According to B2GP-PLYP-D3(BJ)//ωB97X-D3(BJ), CFClI₂ → CFI₂ + Cl (gas phase) (remark: not checked against measurements) has a bond cleavage energy at 0 K of 3.05 eV. According to r²SCAN-D4//ωB97X-D3(BJ), the dissociation of gaseous Sb(SiH₃)₃ into Sb(SiH₃)₂ and SiH₃ (remark: not checked against measurements) has a bond cleavage energy at 0 K of 2.37 eV. At the B2GP-PLYP-D3(BJ)//ωB97X-D3(BJ) level, the gas-phase dissociation ZnMe(OAc) → Zn(OAc) + CH3 (remark: not checked against measurements) shows a bond cleavage energy at 0 K of 3.07 eV. According to CCSD(T)//ωB97X-D3(BJ), ZrCl₂(OH) → ZrCl(OH) + Cl (gas phase) (remark: not checked against measurements; a ground state's spin is unsure) has a bond cleavage energy at 0 K of 5.38 eV. According to B2GP-PLYP-D3(BJ)//ωB97X-D3(BJ), the gas-phase dissociation CoCp(CO)(PH3) → CoCp(CO) + PH3 (remark: not checked against measurements; the double hybrid and the other functionals disagree) has a bond cleavage energy at 0 K of 2.07 eV. According to ωB97M-V//ωB97X-D3(BJ), the gas-phase dissociation Mn(CO)2 → Mn(CO) + CO (remark: not checked against measurements; a ligand is only loosely held, with no true bond) has a bond cleavage energy at 0 K of 0.01 eV. At the B2GP-PLYP-D3(BJ)//ωB97X-D3(BJ) level, the gas-phase dissociation CBrI → CI + Br (remark: not checked against measurements) shows a bond cleavage energy at 0 K of 2.68 eV. At the B2GP-PLYP-D3(BJ)//ωB97X-D3(BJ) level, the gas-phase dissociation SeHEt → SeEt + H (remark: not checked against measurements) shows a bond cleavage energy at 0 K of 3.11 eV. At the ωB97M-V//ωB97X-D3(BJ) level, the reaction Al(SH)(g) → Al(g) + SH(g) (remark: not checked against measurements) shows a bond cleavage energy at 0 K of 3.98 eV. At the PBE0-D3(BJ)//ωB97X-D3(BJ) level, the gas-phase dissociation WCpH → WCp + H (remark: not checked against measurements; a ground state's spin is unsure; a structure keeps a stray imaginary mode) shows a bond cleavage energy at 0 K of 3.43 eV. At the r²SCAN-D4//ωB97X-D3(BJ) level, the gas-phase dissociation NiS → Ni + S (remark: not checked against measurements; an electronic state is unsure) shows a bond cleavage energy at 0 K of 3.90 eV. At the B2GP-PLYP-D3(BJ)//ωB97X-D3(BJ) level, the gas-phase dissociation AsMe2(NCO) → AsMe2 + NCO (remark: not checked against measurements) shows a bond cleavage energy at 0 K of 3.61 eV. At the ωB97M-V//ωB97X-D3(BJ) level, the gas-phase dissociation Zn(GeH3)Cl → Zn(GeH3) + Cl (remark: not checked against measurements) shows a bond cleavage energy at 0 K of 4.55 eV. According to CCSD(T)//ωB97X-D3(BJ), CHFI → CHF + I (gas phase) (remark: not checked against measurements) has a bond cleavage energy at 0 K of 2.01 eV. According to ωB97M-V//ωB97X-D3(BJ), GeClBr₂ → GeClBr + Br (gas phase) (remark: not checked against measurements) has a bond cleavage energy at 0 K of 1.32 eV. According to PBE0-D3(BJ)//ωB97X-D3(BJ), the gas-phase dissociation SnH2(NMe2)2 → SnH2(NMe2) + NMe2 (remark: not checked against measurements) has a bond cleavage energy at 0 K of 2.29 eV.